gas-phase reaction VCl → V + Cl
functional: PBE0-D3(BJ)
V-Cl distance to the leaving ligand in the reactant: 2.205 Å
total Wiberg-Mayer bond order to the leaving ligand: 0.83
relaxed force constant of the bond that breaks: 194 N/m
Bader charge on the leaving ligand in the reactant: -0.69 e
electronic dissociation energy to unrelaxed fragments: 461 kJ/mol

the gas-phase reaction V(NtBu)Cl3 → V(NtBu)Cl2 + Cl
functional: PBE0-D3(BJ)
V-Cl distance to the leaving ligand in the reactant: 2.152 Å
total Wiberg-Mayer bond order to the leaving ligand: 0.92
relaxed force constant of the bond that breaks: 253 N/m
Bader charge on the leaving ligand in the reactant: -0.53 e
electronic dissociation energy to unrelaxed fragments: 369 kJ/mol